DFT results

## AlClI2 adsorbate on Al/Cu-terminated θ-phase CuAl2(101)
detailed balance with unit sticking on optB88-vdW//rev-vdW-DF2 results
remark: the same calculation in rev-vdW-DF2 missed its lab check on binding energies; some starts fell apart, so it may be short-lived
log10 of the desorption rate constant in s⁻¹ at 200 °C: -2.5
log10 of the desorption rate constant in s⁻¹ at 300 °C: 0.8
log10 of the desorption rate constant in s⁻¹ at 400 °C: 3.2

## AlCp adsorbed on Al-terminated D023-ZrAl3(110)
detailed balance with unit sticking on optB88-vdW//rev-vdW-DF2 results
remark: the same calculation in rev-vdW-DF2 missed its lab check on binding energies
log10 of the desorption rate constant in s⁻¹ at 200 °C: -1.2
log10 of the desorption rate constant in s⁻¹ at 300 °C: 1.8
log10 of the desorption rate constant in s⁻¹ at 400 °C: 3.8

## AlH(CH3)I adsorbed on Al/Cu-terminated η2-CuAl(001) (axes b < c < a)
detailed balance with unit sticking on r²SCAN+rVV10//rev-vdW-DF2 results
remark: the same calculation in rev-vdW-DF2 missed its lab check on binding energies
log10 of the desorption rate constant in s⁻¹ at 200 °C: -6.5
log10 of the desorption rate constant in s⁻¹ at 300 °C: -2.3
log10 of the desorption rate constant in s⁻¹ at 400 °C: 0.6

## CH3CH(CH3)NH2 adsorbed on Al-terminated Ni2Al3(10-11)
detailed balance with unit sticking on RPBE//rev-vdW-DF2 results
remark: the same calculation in rev-vdW-DF2 missed its lab check on binding energies
log10 of the desorption rate constant in s⁻¹ at 200 °C: 10.4
log10 of the desorption rate constant in s⁻¹ at 300 °C: 11.5
log10 of the desorption rate constant in s⁻¹ at 400 °C: 12.2

## CH2CHCCH adsorbate on NiAl(100), Al-terminated
detailed balance with unit sticking on rev-vdW-DF2 results
remark: this method missed its lab check on binding energies
log10 of the desorption rate constant in s⁻¹ at 200 °C: -21.2
log10 of the desorption rate constant in s⁻¹ at 300 °C: -14.1
log10 of the desorption rate constant in s⁻¹ at 400 °C: -9.2

## SiBr2 adsorbed on the (010) surface of ScSi with mixed Sc/Si termination (lattice parameters c < a < b)
detailed balance with unit sticking on RPBE//rev-vdW-DF2 results
remark: the same calculation in rev-vdW-DF2 missed its lab check on binding energies
log10 of the desorption rate constant in s⁻¹ at 200 °C: -9.8
log10 of the desorption rate constant in s⁻¹ at 300 °C: -5.3
log10 of the desorption rate constant in s⁻¹ at 400 °C: -2.1

## adsorbed CH2CCHC(CH2)OH on Ni–Si-terminated NiSi(010) (lattice constants ordered b < a < c)
detailed balance with unit sticking on optB88-vdW//rev-vdW-DF2 results
remark: the same calculation in rev-vdW-DF2 missed its lab check on binding energies
log10 of the desorption rate constant in s⁻¹ at 200 °C: -15.6
log10 of the desorption rate constant in s⁻¹ at 300 °C: -9.4
log10 of the desorption rate constant in s⁻¹ at 400 °C: -5.1

## HCHO adsorbed on RuAl(110) exposing both Al and Ru atoms
detailed balance with unit sticking on optB88-vdW//rev-vdW-DF2 results
remark: the same calculation in rev-vdW-DF2 missed its lab check on binding energies
log10 of the desorption rate constant in s⁻¹ at 200 °C: 0.3
log10 of the desorption rate constant in s⁻¹ at 300 °C: 3.2
log10 of the desorption rate constant in s⁻¹ at 400 °C: 5.3

## CH3CH(CH3)NH2 adsorbed on CoSi2(110) exposing both Co and Si atoms
detailed balance with unit sticking on RPBE//rev-vdW-DF2 results
remark: the same calculation in rev-vdW-DF2 missed its lab check on binding energies
log10 of the desorption rate constant in s⁻¹ at 200 °C: 12.1
log10 of the desorption rate constant in s⁻¹ at 300 °C: 12.9
log10 of the desorption rate constant in s⁻¹ at 400 °C: 13.4

## SiH3OC(CF3)(CHC(CF3)(O)) surface species on Rh(100)
detailed balance with unit sticking on r²SCAN+rVV10//rev-vdW-DF2 results
remark: the same calculation in rev-vdW-DF2 missed its lab check on binding energies; some starts fell apart, so it may be short-lived
log10 of the desorption rate constant in s⁻¹ at 200 °C: -16.1
log10 of the desorption rate constant in s⁻¹ at 300 °C: -9.9
log10 of the desorption rate constant in s⁻¹ at 400 °C: -5.5

## N2 on Ir(100)
detailed balance with unit sticking on rev-vdW-DF2 results
remark: this method missed its lab check on binding energies
log10 of the desorption rate constant in s⁻¹ at 200 °C: 8.4
log10 of the desorption rate constant in s⁻¹ at 300 °C: 9.6
log10 of the desorption rate constant in s⁻¹ at 400 °C: 10.4

## CH3OH adsorbed on Si-terminated ZrSi2(021) (axes c < a < b)
detailed balance with unit sticking on rev-vdW-DF2 results
remark: this method missed its lab check on binding energies
log10 of the desorption rate constant in s⁻¹ at 200 °C: 8.9
log10 of the desorption rate constant in s⁻¹ at 300 °C: 10.1
log10 of the desorption rate constant in s⁻¹ at 400 °C: 10.9